crystal  space group  functional  result
ordered Ba₀.₅Sr₀.₅ZrO₃  Amm2, orthorhombic  r2SCAN  calculated minimum direct band gap 4.166 eV
anhydrous zinc sulfate (ZnSO₄)  F4̄3m, cubic  GW (G0W0@PBEsol)  calculated bandgap energy 7.98 eV